Relaxed structures from a DFT study of one N atom on free-standing monolayer 1H-MoS2 with O in place of one S of the upper face

They can include metastable forms, forms that only their symmetry keeps from distorting, and reference structures, such as a clean host or a free molecule. Many lattices were held, and may come from another functional. Learned potentials proposed many of the starting structures, and made any amorphous part.

A sheet (27 Mo, 1 N, 1 O and 53 S atoms, net moment 1 μB), relaxed in r2SCAN+rVV10:
82
Lattice="14.2902 8.2505 0 -14.2902 8.2505 0 0 0 17" pbc="T T F"
S -14.283 8.253 6.121
S -1.594 2.747 6.268
S 1.597 2.744 6.274
S -4.772 2.772 6.289
S 4.766 2.753 6.305
S -9.524 5.499 6.297
S -6.354 5.507 6.315
S -3.177 5.497 6.314
S 0 5.506 6.3
S 3.176 5.497 6.313
S 6.348 5.501 6.317
S 9.507 5.487 6.284
S -4.765 8.25 6.319
S -1.59 8.248 6.316
S 1.588 8.248 6.317
S 4.756 8.248 6.319
S 7.923 8.247 6.3
S -11.114 8.262 6.271
S -7.943 8.254 6.312
S 11.119 8.265 6.295
S -6.355 10.995 6.314
S -3.172 10.999 6.309
S 0.001 10.99 6.303
S 3.171 10.999 6.31
S 6.348 11.001 6.314
S -1.56 13.733 6.251
S 1.579 13.745 6.271
Mo -1.5 0.894 7.785
Mo -0.002 3.651 7.835
Mo -11.131 6.427 7.833
Mo -12.762 9.128 7.782
Mo 9.516 9.199 7.838
Mo -3.148 14.638 7.807
Mo -0.005 14.738 7.775
Mo -3.173 3.646 7.857
Mo -6.35 3.671 7.871
Mo 3.168 3.651 7.86
Mo 6.349 3.665 7.873
Mo -7.95 6.421 7.869
Mo -4.764 6.414 7.876
Mo -1.586 6.409 7.87
Mo 1.586 6.409 7.871
Mo 4.759 6.413 7.878
Mo 7.946 6.419 7.866
Mo -9.546 9.17 7.859
Mo -6.356 9.166 7.876
Mo -3.174 9.169 7.874
Mo -0.001 9.166 7.873
Mo 3.171 9.17 7.877
Mo 6.348 9.166 7.871
Mo -4.761 11.92 7.863
Mo -1.573 11.932 7.854
Mo 1.577 11.929 7.856
Mo 4.755 11.924 7.867
O 0.004 0.001 8.866
S -4.753 2.746 9.427
S -1.554 2.688 9.391
S 1.557 2.683 9.388
S 4.75 2.743 9.426
S -6.359 5.503 9.432
S -3.169 5.477 9.426
S 0 5.471 9.418
S 3.167 5.48 9.43
S 6.358 5.501 9.431
S -1.588 8.245 9.432
S 1.584 8.245 9.433
S 11.148 8.236 9.362
S -11.187 8.255 9.387
S -7.961 8.253 9.428
S -4.764 8.25 9.434
S 4.76 8.251 9.435
S 7.953 8.259 9.421
S -6.348 11.004 9.431
S -3.162 11.018 9.422
S 0 11.014 9.423
S 3.161 11.018 9.426
S 6.345 11.005 9.428
S -4.732 13.76 9.408
S -1.546 13.812 9.385
S 1.541 13.812 9.382
S 4.734 13.765 9.416
N 11.265 8.301 10.879

A sheet (27 Mo, 1 N, 1 O and 53 S atoms, net moment 1 μB), relaxed in r2SCAN+rVV10:
82
Lattice="14.2902 8.2505 0 -14.2902 8.2505 0 0 0 17" pbc="T T F"
S 0.003 0.061 6.629
S -1.626 2.797 6.758
S 1.611 2.756 6.807
S -3.211 5.531 6.838
S -0.011 5.526 6.815
S 11.08 8.252 6.787
S 9.488 11.014 6.833
S -6.39 5.523 6.885
S 3.186 5.492 6.855
S 6.359 5.485 6.886
S 9.523 5.498 6.87
S -11.128 8.218 6.894
S 4.768 8.237 6.866
S 7.926 8.239 6.862
S -7.968 8.254 6.915
S -4.783 8.277 6.893
S -1.613 8.269 6.862
S 1.584 8.251 6.854
S -9.521 10.98 6.89
S -6.347 11.002 6.907
S -3.154 11.027 6.905
S 0.005 10.994 6.883
S 3.179 10.999 6.87
S 6.328 11.008 6.879
S -1.584 13.753 6.857
S 4.714 13.765 6.92
S 1.535 13.754 6.975
Mo -1.57 0.941 8.259
Mo 1.508 0.92 8.335
Mo -0.016 3.668 8.341
Mo -0.076 14.852 8.344
Mo -6.364 3.673 8.423
Mo -3.192 3.676 8.369
Mo 3.163 3.658 8.414
Mo -4.78 6.428 8.432
Mo -1.603 6.417 8.396
Mo 1.581 6.405 8.399
Mo 4.763 6.406 8.429
Mo 7.949 6.417 8.44
Mo 11.12 6.428 8.387
Mo -0.009 9.148 8.425
Mo 3.178 9.149 8.421
Mo -3.177 9.181 8.448
Mo 6.351 9.162 8.427
Mo 9.529 9.177 8.387
Mo 6.347 3.663 8.456
Mo -7.968 6.419 8.469
Mo -9.569 9.162 8.465
Mo -6.367 9.173 8.466
Mo -4.749 11.934 8.456
Mo -1.534 11.932 8.467
Mo 1.592 11.852 8.465
Mo 4.746 11.913 8.452
Mo 3.131 14.649 8.507
O -0.077 0.137 9.357
S -1.584 2.714 9.885
S 1.525 2.72 9.926
S -0.015 5.47 9.935
S 11.183 8.285 9.904
S -4.751 2.752 9.952
S 4.73 2.755 10.005
S -6.354 5.496 9.999
S -3.176 5.483 9.958
S 3.154 5.487 9.974
S 6.352 5.505 10.002
S 9.575 5.528 9.997
S -1.593 8.225 9.984
S 1.584 8.218 9.973
S 4.766 8.236 9.985
S -11.247 8.274 9.991
S -7.971 8.257 10.027
S -4.765 8.252 10.007
S 7.963 8.265 9.978
S 0.011 10.947 10.017
S 3.191 10.941 10.01
S -6.347 11.013 10.017
S -3.151 11.027 10.011
S 6.355 10.994 9.992
S 4.751 13.739 10.039
S -1.344 13.787 10.09
S 1.736 13.498 10.302
N 0.34 14.403 10.371

A sheet (27 Mo, 1 N, 1 O and 53 S atoms, net moment 3 μB), relaxed in r2SCAN+rVV10:
82
Lattice="14.2902 8.2505 0 -14.2902 8.2505 0 0 0 17" pbc="T T F"
S -0.001 0.015 5.758
S -4.769 2.769 5.942
S -1.599 2.759 5.906
S 1.597 2.759 5.905
S 4.766 2.769 5.942
S -9.525 5.514 5.934
S -3.179 5.513 5.949
S -0.001 5.521 5.935
S 9.522 5.514 5.935
S -11.116 8.278 5.905
S -7.943 8.269 5.949
S 7.941 8.27 5.949
S 11.114 8.279 5.906
S -3.174 11.018 5.949
S -0.001 11.012 5.941
S 3.171 11.018 5.95
S -1.578 13.763 5.906
S 1.577 13.763 5.906
S -6.352 5.518 5.954
S 3.176 5.513 5.95
S 6.35 5.518 5.954
S -4.765 8.266 5.959
S -1.59 8.267 5.954
S 1.589 8.266 5.954
S 4.763 8.266 5.96
S -6.351 11.015 5.953
S 6.348 11.016 5.954
Mo -1.525 0.895 7.413
Mo 1.523 0.895 7.412
Mo -0.001 14.757 7.413
Mo -6.352 3.683 7.511
Mo -3.169 3.666 7.495
Mo -0.001 3.662 7.468
Mo 3.166 3.665 7.495
Mo 6.349 3.682 7.51
Mo -11.133 6.444 7.468
Mo -7.95 6.435 7.505
Mo -4.763 6.429 7.514
Mo -1.587 6.424 7.506
Mo 1.585 6.424 7.507
Mo 4.761 6.429 7.515
Mo 7.947 6.436 7.506
Mo 11.131 6.444 7.468
Mo -9.547 9.185 7.494
Mo -6.357 9.184 7.514
Mo -3.174 9.188 7.514
Mo -0.001 9.186 7.511
Mo 3.172 9.188 7.515
Mo 6.355 9.184 7.515
Mo 9.545 9.185 7.495
Mo -4.758 11.939 7.506
Mo -1.578 11.95 7.494
Mo 1.575 11.95 7.495
Mo 4.756 11.94 7.506
O 0 0.014 8.497
S -1.556 2.696 9.021
S 1.554 2.695 9.021
S -11.193 8.273 9.02
S 11.191 8.272 9.021
S -1.545 13.831 9.021
S 1.543 13.831 9.021
S -4.751 2.759 9.061
S 4.749 2.758 9.061
S -9.557 5.533 9.052
S -6.36 5.517 9.069
S -3.168 5.496 9.064
S -0.001 5.483 9.052
S 3.165 5.495 9.065
S 6.357 5.516 9.069
S 9.556 5.533 9.052
S -7.964 8.269 9.064
S -4.765 8.266 9.072
S -1.586 8.261 9.069
S 1.584 8.261 9.07
S 4.762 8.266 9.073
S 7.962 8.27 9.065
S -6.349 11.021 9.069
S -3.162 11.035 9.065
S -0.001 11.035 9.061
S 3.16 11.036 9.065
S 6.346 11.022 9.07
N -0.001 0.486 11.242

A sheet (27 Mo, 1 N, 1 O and 53 S atoms, net moment 1 μB), relaxed in r2SCAN+rVV10:
82
Lattice="14.2902 8.2505 0 -14.2902 8.2505 0 0 0 17" pbc="T T F"
N 0.029 0.024 6.099
S 14.244 8.245 7.615
S -1.608 2.744 7.742
S 1.6 2.746 7.737
S -11.11 8.259 7.732
S 11.11 8.276 7.747
S -1.57 13.738 7.743
S 1.58 13.74 7.734
S -4.774 2.755 7.779
S 4.77 2.755 7.768
S -6.354 5.502 7.782
S -3.181 5.498 7.78
S -0.003 5.497 7.767
S 3.178 5.499 7.775
S 6.354 5.504 7.779
S 9.529 5.503 7.765
S -1.59 8.246 7.781
S 1.588 8.246 7.78
S 4.763 8.25 7.786
S -7.938 8.253 7.774
S -4.764 8.25 7.784
S 7.939 8.256 7.78
S -6.347 11.002 7.777
S -3.172 10.998 7.775
S -0.001 10.99 7.772
S 3.173 10.996 7.777
S 6.347 11 7.784
S 4.761 13.75 7.767
Mo -12.734 9.138 9.249
Mo -1.561 0.914 9.281
Mo -0.005 3.641 9.305
Mo -6.356 3.669 9.343
Mo -3.173 3.657 9.331
Mo 3.168 3.654 9.322
Mo 6.353 3.668 9.335
Mo -7.948 6.422 9.334
Mo -4.765 6.415 9.343
Mo -1.589 6.407 9.336
Mo 1.587 6.406 9.334
Mo 4.763 6.412 9.341
Mo 7.947 6.421 9.335
Mo 11.134 6.431 9.303
Mo -9.542 9.167 9.32
Mo -6.355 9.17 9.339
Mo -3.173 9.169 9.341
Mo 0 9.163 9.338
Mo 3.172 9.167 9.342
Mo 6.352 9.168 9.344
Mo 9.536 9.171 9.333
Mo -4.756 11.923 9.332
Mo -1.58 11.925 9.327
Mo 1.581 11.927 9.324
Mo 4.755 11.921 9.336
Mo 0.02 14.699 9.267
Mo 3.152 14.678 9.304
O -14.286 8.25 10.282
S -4.758 2.747 10.896
S -1.564 2.709 10.877
S 1.563 2.687 10.858
S 4.753 2.744 10.885
S -9.555 5.517 10.881
S -6.361 5.505 10.899
S -3.173 5.487 10.897
S 0 5.467 10.881
S 3.168 5.48 10.892
S 6.358 5.5 10.896
S 9.556 5.516 10.88
S -1.587 8.243 10.898
S 1.585 8.24 10.897
S 4.761 8.247 10.901
S 11.164 8.25 10.872
S -11.179 8.26 10.86
S -7.959 8.256 10.891
S -4.765 8.253 10.899
S 7.953 8.252 10.898
S -6.346 11.007 10.894
S -3.165 11.014 10.893
S 0 11.009 10.889
S 3.162 11.011 10.894
S 6.343 11.005 10.901
S -1.555 13.799 10.862
S 1.557 13.794 10.87

A sheet (27 Mo, 1 N, 1 O and 53 S atoms, net moment 1 μB), relaxed in r2SCAN+rVV10:
82
Lattice="14.2902 8.2505 0 -14.2902 8.2505 0 0 0 17" pbc="T T F"
N 11.023 8.297 6.175
S 0.002 0.006 7.525
S -1.596 2.74 7.667
S 1.596 2.743 7.666
S -4.772 2.759 7.691
S 4.767 2.754 7.695
S -9.524 5.497 7.683
S -6.352 5.505 7.7
S -3.176 5.494 7.702
S 0 5.503 7.69
S 3.176 5.496 7.702
S 6.354 5.503 7.709
S 9.522 5.498 7.69
S -1.591 8.249 7.705
S 1.588 8.249 7.705
S 4.759 8.248 7.708
S 7.933 8.249 7.699
S -11.113 8.262 7.659
S -7.941 8.253 7.699
S -4.763 8.25 7.708
S 11.15 8.256 7.695
S -6.351 10.999 7.706
S -3.173 11.001 7.705
S -0.001 10.994 7.694
S 3.171 11 7.698
S 6.347 10.998 7.702
S -1.581 13.741 7.668
S 1.575 13.746 7.66
Mo -1.494 0.908 9.203
Mo -0.003 3.65 9.229
Mo -11.129 6.426 9.22
Mo -12.758 9.127 9.176
Mo -9.544 9.168 9.247
Mo 9.516 9.179 9.248
Mo 1.577 11.931 9.246
Mo -3.174 14.644 9.246
Mo 0.002 14.74 9.173
Mo -3.17 3.647 9.25
Mo -6.352 3.67 9.259
Mo 3.168 3.65 9.25
Mo 6.35 3.665 9.263
Mo -7.948 6.419 9.254
Mo -4.764 6.413 9.263
Mo -1.586 6.409 9.259
Mo 1.586 6.409 9.259
Mo 4.76 6.413 9.266
Mo 7.95 6.42 9.264
Mo -6.356 9.166 9.265
Mo -3.174 9.169 9.267
Mo -0.001 9.167 9.262
Mo 3.172 9.171 9.264
Mo 6.351 9.164 9.264
Mo -4.762 11.923 9.261
Mo -1.574 11.929 9.252
Mo 4.756 11.922 9.255
O -14.267 8.237 10.273
S -4.76 2.749 10.818
S -1.559 2.707 10.797
S 1.557 2.682 10.779
S -9.554 5.514 10.802
S -6.36 5.502 10.818
S -3.171 5.48 10.815
S 0.001 5.473 10.808
S 3.167 5.481 10.818
S 6.355 5.501 10.822
S -4.765 8.248 10.824
S -1.586 8.244 10.822
S 1.585 8.246 10.82
S -11.182 8.253 10.777
S -7.961 8.251 10.814
S 4.76 8.251 10.824
S 7.95 8.256 10.825
S 11.177 8.26 10.759
S -9.539 10.992 10.814
S -6.35 11.001 10.822
S -3.163 11.016 10.818
S 0.003 11.012 10.815
S 3.163 11.018 10.815
S 6.346 11.005 10.817
S -4.751 13.754 10.824
S -1.535 13.804 10.786
S 1.55 13.81 10.774

A sheet (27 Mo, 1 N, 1 O and 53 S atoms, net moment 1 μB), relaxed in r2SCAN+rVV10:
82
Lattice="14.2902 8.2505 0 -14.2902 8.2505 0 0 0 17" pbc="T T F"
N 13.437 8.741 6.603
S -13.776 7.953 6.656
S 1.604 2.746 7.122
S -1.705 2.853 7.14
S 10.966 8.299 7.14
S 1.656 13.649 7.149
S -1.577 13.738 7.122
S -9.49 5.479 7.238
S -3.214 5.533 7.248
S -0.019 5.527 7.193
S 3.175 5.506 7.218
S 6.34 5.507 7.238
S 9.494 5.501 7.193
S -10.993 8.242 7.15
S -1.6 8.255 7.238
S 1.586 8.252 7.24
S 7.892 8.266 7.247
S -9.505 11.007 7.217
S -6.354 11 7.241
S -3.182 10.997 7.218
S 0.004 10.978 7.217
S -4.821 2.783 7.254
S -6.358 5.508 7.278
S -7.91 8.248 7.252
S -4.769 8.258 7.264
S 4.754 8.251 7.262
S 3.191 10.976 7.251
S 6.341 11.002 7.277
Mo -1.642 0.947 8.559
Mo -12.696 9.105 8.589
Mo 0.056 14.692 8.589
Mo -0.024 3.639 8.682
Mo 3.158 3.647 8.744
Mo -11.112 6.415 8.737
Mo 11.126 6.451 8.681
Mo -1.581 11.942 8.744
Mo -6.372 3.678 8.841
Mo -3.207 3.69 8.791
Mo 6.349 3.675 8.795
Mo -7.944 6.427 8.825
Mo -4.772 6.434 8.833
Mo -1.599 6.417 8.79
Mo 1.575 6.402 8.776
Mo 4.75 6.407 8.803
Mo 7.933 6.426 8.789
Mo -9.517 9.173 8.779
Mo -6.35 9.182 8.82
Mo -3.174 9.183 8.805
Mo -0.009 9.164 8.795
Mo 3.163 9.158 8.818
Mo 6.332 9.166 8.832
Mo 9.491 9.182 8.791
Mo -4.758 11.934 8.777
Mo 1.587 11.905 8.778
Mo 4.752 11.916 8.824
O -0.029 0.015 9.494
S 1.53 2.649 10.23
S -1.53 13.851 10.229
S -1.564 2.671 10.251
S 4.732 2.756 10.333
S -0.009 5.433 10.303
S 3.145 5.458 10.334
S 9.581 5.541 10.302
S -11.203 8.264 10.267
S 11.194 8.268 10.251
S -3.154 11.048 10.335
S -0.021 11.024 10.332
S 1.531 13.819 10.266
S -4.763 2.749 10.376
S -9.569 5.523 10.356
S -6.364 5.517 10.398
S -3.167 5.502 10.373
S 6.352 5.502 10.357
S -1.589 8.248 10.358
S 1.564 8.225 10.357
S 4.742 8.23 10.381
S 7.941 8.242 10.372
S -7.958 8.271 10.375
S -4.757 8.278 10.382
S -6.341 11.033 10.358
S 3.147 11.005 10.374
S 6.329 11.002 10.397

A sheet (27 Mo, 1 N, 1 O and 53 S atoms, net moment 3 μB), relaxed in r2SCAN+rVV10:
82
Lattice="14.2902 8.2505 0 -14.2902 8.2505 0 0 0 17" pbc="T T F"
N -0.005 1.927 5.553
S -0.001 16.497 8.141
S -1.599 2.741 8.284
S 1.598 2.741 8.285
S 4.768 2.752 8.316
S -6.352 5.5 8.327
S -3.179 5.495 8.323
S -0.001 5.502 8.308
S 3.176 5.495 8.322
S 6.35 5.501 8.327
S -4.765 8.25 8.333
S -1.591 8.248 8.327
S 1.589 8.249 8.327
S 4.762 8.249 8.332
S -11.118 8.261 8.283
S -7.943 8.253 8.323
S 7.941 8.252 8.322
S 11.116 8.26 8.282
S -6.35 10.998 8.328
S -3.173 11 8.323
S -0.002 10.994 8.317
S 3.171 11 8.323
S 6.348 10.998 8.327
S 9.521 11.002 8.316
S -4.767 13.747 8.31
S -1.577 13.744 8.284
S 1.575 13.744 8.284
S 4.765 13.747 8.309
Mo -0.001 3.646 9.844
Mo 11.131 6.425 9.845
Mo -12.768 9.128 9.793
Mo 12.766 9.128 9.793
Mo -0.001 14.739 9.795
Mo 3.157 14.676 9.844
Mo -3.17 3.648 9.87
Mo 3.168 3.649 9.87
Mo 6.349 3.665 9.884
Mo -7.948 6.419 9.88
Mo -4.763 6.411 9.888
Mo -1.587 6.407 9.879
Mo 1.585 6.407 9.879
Mo 4.76 6.412 9.888
Mo 7.946 6.418 9.88
Mo -9.546 9.168 9.87
Mo -6.357 9.166 9.888
Mo -3.174 9.17 9.888
Mo -0.002 9.166 9.884
Mo 3.172 9.17 9.888
Mo 6.354 9.166 9.887
Mo 9.544 9.168 9.869
Mo -4.757 11.922 9.88
Mo -1.578 11.93 9.871
Mo 1.576 11.93 9.87
Mo 4.755 11.921 9.88
Mo 7.939 11.915 9.884
O 14.289 8.249 10.885
S -1.556 2.681 11.397
S 1.554 2.682 11.397
S 4.75 2.741 11.436
S -6.359 5.5 11.443
S -3.168 5.478 11.438
S -0.001 5.467 11.426
S 3.166 5.479 11.438
S 6.356 5.501 11.443
S 9.553 5.515 11.427
S -4.764 8.249 11.446
S -1.587 8.242 11.443
S 1.585 8.243 11.442
S 4.763 8.249 11.446
S -11.19 8.255 11.397
S -7.962 8.252 11.439
S 7.96 8.252 11.438
S 11.188 8.255 11.397
S -6.348 11.004 11.443
S -3.163 11.016 11.439
S -0.001 11.013 11.436
S 3.162 11.016 11.439
S 6.346 11.004 11.442
S 9.538 10.991 11.436
S -1.547 13.81 11.399
S 1.546 13.81 11.399
S 4.735 13.765 11.426

A sheet (27 Mo, 1 N, 1 O and 53 S atoms, net moment 1 μB), relaxed in r2SCAN+rVV10:
82
Lattice="14.2902 8.2505 0 -14.2902 8.2505 0 0 0 17" pbc="T T F"
S 0 0.009 6.595
S -1.602 2.763 6.686
S 1.619 2.764 6.683
S -6.378 5.505 6.744
S -3.189 5.502 6.719
S 0.015 5.516 6.701
S 3.211 5.509 6.737
S -4.787 8.247 6.745
S -1.588 8.247 6.731
S -11.108 8.257 6.723
S 1.614 8.253 6.741
S -9.496 11.014 6.748
S 9.506 11.01 6.735
S 6.39 5.515 6.783
S 7.943 8.245 6.778
S -7.943 8.263 6.755
S 4.771 8.263 6.77
S 11.113 8.252 6.761
S -6.326 11.027 6.791
S -3.194 10.992 6.781
S 0.009 10.99 6.781
S 3.146 11.028 6.792
S 6.329 11.004 6.767
S -4.695 13.777 6.839
S 1.537 13.768 6.793
S 4.742 13.757 6.761
S -1.566 13.716 6.912
Mo -1.526 0.94 8.23
Mo 1.543 0.928 8.215
Mo 0.009 3.669 8.239
Mo -6.363 3.678 8.308
Mo -3.173 3.669 8.275
Mo 3.184 3.667 8.284
Mo 6.361 3.679 8.334
Mo -11.138 6.438 8.312
Mo -7.956 6.429 8.314
Mo -4.775 6.407 8.294
Mo -1.585 6.402 8.272
Mo 1.603 6.408 8.284
Mo 4.778 6.423 8.324
Mo -3.189 9.129 8.307
Mo 0.015 9.13 8.305
Mo -9.539 9.181 8.303
Mo -6.358 9.17 8.324
Mo 3.176 9.174 8.327
Mo 6.354 9.177 8.332
Mo 9.531 9.204 8.315
Mo 4.75 11.934 8.333
Mo -0.014 14.836 8.322
Mo 7.965 6.429 8.358
Mo 11.188 6.516 8.402
Mo -1.594 11.787 8.387
Mo -4.742 11.919 8.375
Mo 1.557 11.935 8.366
O 0.031 0.138 9.332
S -1.547 2.742 9.813
S 1.563 2.726 9.809
S -3.167 5.488 9.839
S 0.006 5.476 9.822
S -11.186 8.29 9.836
S -4.755 2.784 9.86
S 4.748 2.755 9.867
S -9.549 5.528 9.88
S -6.361 5.508 9.865
S 3.174 5.487 9.857
S 6.357 5.51 9.899
S 9.573 5.539 9.927
S -4.777 8.218 9.868
S -1.585 8.202 9.852
S 1.598 8.216 9.866
S -7.963 8.261 9.874
S 4.765 8.256 9.887
S 7.957 8.279 9.894
S 11.164 8.383 9.87
S -3.216 10.889 9.915
S 0.035 10.905 9.91
S -6.359 10.998 9.903
S 3.17 11.013 9.898
S 6.35 11.017 9.884
S 1.536 13.836 9.888
N -1.412 14.625 9.851
S -1.636 13.155 10.405

A sheet (27 Mo, 1 N, 1 O and 53 S atoms, net moment 1 μB), relaxed in r2SCAN+rVV10:
82
Lattice="14.2902 8.2505 0 -14.2902 8.2505 0 0 0 17" pbc="T T F"
S 1.684 13.708 6.815
S 0.015 0.033 6.853
S 1.575 2.767 6.941
S 4.752 2.762 6.924
S -9.465 5.489 6.898
S 6.299 5.497 6.933
S 9.424 5.471 6.877
S -7.91 8.249 6.922
S 4.734 8.243 6.937
S -11.081 8.273 6.876
S 7.915 8.26 6.941
S -6.364 10.983 6.939
S 3.184 10.978 6.926
S 6.366 11.001 6.934
S -1.596 13.693 6.913
S -1.596 2.673 7.045
S -4.748 2.771 6.983
S -6.308 5.507 6.951
S -3.151 5.467 7.014
S -0.025 5.473 7.003
S 3.135 5.503 6.952
S -4.732 8.241 6.977
S -1.59 8.242 7.005
S 1.554 8.239 6.973
S 11.102 8.304 7.038
S -3.175 10.996 6.973
S -0.009 10.989 6.962
Mo -11.066 6.414 8.429
Mo -12.673 9.155 8.438
Mo 0.222 14.64 8.409
Mo -6.355 3.682 8.515
Mo 3.166 3.664 8.502
Mo 6.331 3.66 8.49
Mo 10.9 6.329 8.503
Mo -7.914 6.42 8.485
Mo -4.749 6.411 8.544
Mo 1.572 6.407 8.539
Mo 4.727 6.413 8.503
Mo 7.885 6.404 8.492
Mo -9.514 9.167 8.467
Mo -6.348 9.158 8.505
Mo -3.175 9.179 8.549
Mo -0.001 9.178 8.545
Mo 3.162 9.162 8.505
Mo 6.321 9.165 8.493
Mo 9.453 9.2 8.535
Mo -4.803 11.927 8.501
Mo -1.58 11.933 8.498
Mo 1.618 11.939 8.474
Mo 4.773 11.916 8.476
Mo -3.165 3.637 8.585
Mo -0.008 3.63 8.56
Mo -1.586 6.408 8.571
Mo -1.505 0.888 8.663
N -1.576 15.327 8.919
O -14.047 8.296 9.599
S -9.51 5.506 10.023
S -11.107 8.24 10.006
S -7.947 8.248 10.048
S -9.533 10.984 10.046
S 3.183 11.012 10.043
S 1.688 13.771 10.038
S -1.529 14.034 10.032
S 1.609 2.685 10.064
S -6.362 5.509 10.079
S -3.174 5.493 10.128
S 0.007 5.479 10.117
S 3.164 5.484 10.079
S 6.305 5.488 10.054
S 9.403 5.462 10.103
S 4.742 8.249 10.061
S 7.872 8.242 10.064
S -4.771 8.26 10.093
S -1.586 8.267 10.113
S 1.59 8.257 10.09
S -6.377 10.99 10.057
S 6.331 11.002 10.053
S 9.481 11.015 10.107
S -3.175 11.056 10.077
S 0.015 11.062 10.07
S -1.558 2.711 10.185
S 10.927 8.299 10.158

A sheet (27 Mo, 1 N, 1 O and 53 S atoms, net moment 1 μB), relaxed in r2SCAN+rVV10:
82
Lattice="14.2902 8.2505 0 -14.2902 8.2505 0 0 0 17" pbc="T T F"
S -14.049 8.295 6.749
S -1.601 2.758 6.872
S 10.871 8.308 6.908
S 1.652 2.758 6.98
S 9.373 5.45 7.026
S -3.185 5.508 7.01
S 0.006 5.518 6.993
S -11.031 8.247 7.043
S -1.59 8.274 7.033
S 9.468 11.02 7.025
S 1.713 13.703 7.021
S -1.584 13.964 7.025
S -9.476 5.487 7.087
S -6.352 5.508 7.07
S 3.176 5.505 7.061
S 6.299 5.489 7.099
S -7.926 8.248 7.092
S 4.745 8.249 7.101
S 7.856 8.24 7.085
S -4.77 8.262 7.064
S 1.596 8.263 7.059
S -9.512 10.995 7.082
S -6.378 10.986 7.097
S -3.183 11.048 7.064
S 0.012 11.042 7.058
S 3.197 10.992 7.097
S 6.338 10.994 7.099
N -1.596 15.307 8.073
Mo -1.521 0.88 8.317
Mo -3.158 3.635 8.528
Mo -0.007 3.631 8.495
Mo -12.692 9.156 8.499
Mo -6.351 3.68 8.632
Mo 3.166 3.663 8.61
Mo 10.897 6.33 8.587
Mo -11.067 6.414 8.628
Mo -4.747 6.411 8.609
Mo -1.587 6.408 8.564
Mo 1.57 6.407 8.598
Mo -9.517 9.168 8.647
Mo -3.173 9.183 8.603
Mo -0.002 9.179 8.6
Mo 9.464 9.195 8.588
Mo -4.803 11.928 8.643
Mo -1.574 11.946 8.62
Mo 1.618 11.932 8.64
Mo 0.228 14.663 8.563
Mo 6.33 3.659 8.66
Mo -7.914 6.419 8.652
Mo 4.726 6.412 8.656
Mo 7.882 6.401 8.656
Mo -6.348 9.158 8.651
Mo 3.164 9.163 8.652
Mo 6.323 9.166 8.666
Mo 4.774 11.917 8.662
O 0.042 0.049 9.508
S -1.551 2.609 10.003
S 11.157 8.29 10.044
S 1.529 2.698 10.1
S -4.723 2.76 10.145
S -3.139 5.448 10.122
S -0.027 5.434 10.105
S -1.588 8.236 10.142
S 4.729 2.748 10.205
S -9.499 5.51 10.213
S -6.313 5.506 10.197
S 3.121 5.482 10.187
S 6.302 5.494 10.223
S -7.935 8.249 10.217
S -4.729 8.241 10.179
S 1.55 8.234 10.175
S 4.735 8.243 10.223
S -11.175 8.272 10.16
S 7.938 8.261 10.202
S -6.362 10.986 10.214
S -3.158 11.018 10.166
S -0.008 11.011 10.166
S 3.174 10.998 10.215
S 6.365 11.009 10.217
S -1.556 13.762 10.154
S 1.648 13.777 10.227
S 9.449 5.485 10.251

A sheet (27 Mo, 1 N, 1 O and 53 S atoms, net moment 1 μB), relaxed in r2SCAN+rVV10:
82
Lattice="14.2902 8.2505 0 -14.2902 8.2505 0 0 0 17" pbc="T T F"
S 9.488 5.479 6.835
S 13.999 8.083 6.823
S 10.934 8.471 6.866
S -1.489 13.486 6.865
S 1.56 2.728 6.982
S 4.748 2.742 6.98
S -4.802 2.838 7.033
S -1.624 2.897 6.956
S -9.499 5.486 7.034
S 0.001 5.533 7.033
S 3.166 5.5 7.009
S 6.331 5.503 6.964
S -11.148 8.238 6.982
S -7.946 8.243 7.009
S -4.767 8.242 7.026
S -1.576 8.242 7.049
S 1.602 8.238 7.049
S 4.754 8.252 7.027
S 7.894 8.297 6.981
S -3.159 10.939 6.98
S 0.056 10.924 7.032
S -6.36 10.983 6.964
S 1.696 13.646 6.956
S -6.356 5.519 7.05
S -3.189 5.543 7.053
S 3.206 10.969 7.053
S 6.349 11.016 7.05
N 12.904 7.451 7.964
Mo 11.106 6.413 8.293
Mo 1.534 0.886 8.525
Mo -1.558 1.119 8.488
Mo 3.164 3.652 8.543
Mo 6.353 3.669 8.521
Mo 7.96 6.42 8.484
Mo -9.546 9.166 8.543
Mo 9.469 9.231 8.543
Mo -1.562 11.836 8.542
Mo -4.751 11.936 8.484
Mo 0.189 14.592 8.487
Mo -6.365 3.697 8.618
Mo -3.181 3.707 8.601
Mo -0.024 3.684 8.563
Mo -7.941 6.434 8.598
Mo -4.777 6.439 8.613
Mo -1.586 6.427 8.612
Mo 1.6 6.408 8.598
Mo 4.769 6.405 8.562
Mo 0.019 9.14 8.617
Mo 3.188 9.146 8.612
Mo -6.359 9.179 8.562
Mo -3.184 9.16 8.586
Mo 6.34 9.164 8.587
Mo 1.62 11.893 8.6
Mo 4.773 11.914 8.613
Mo 3.178 14.639 8.563
O 0.088 0.052 9.567
S 9.612 5.551 9.979
S 11.134 8.246 9.983
S -1.583 13.77 9.982
S 1.567 2.696 10.094
S 4.764 2.751 10.09
S 3.196 5.462 10.129
S 6.4 5.497 10.077
S 7.953 8.221 10.101
S -11.173 8.26 10.094
S -7.963 8.289 10.129
S -6.331 11.045 10.077
S -3.195 11.028 10.1
S -4.77 2.76 10.157
S -1.582 2.785 10.173
S -9.53 5.517 10.154
S -6.365 5.53 10.177
S -3.184 5.525 10.173
S 0.013 5.49 10.153
S 1.605 8.225 10.176
S 4.779 8.214 10.153
S -4.787 8.283 10.152
S -1.598 8.256 10.169
S 0.004 10.991 10.156
S 3.192 10.982 10.173
S 6.35 10.989 10.17
S 1.62 13.739 10.172
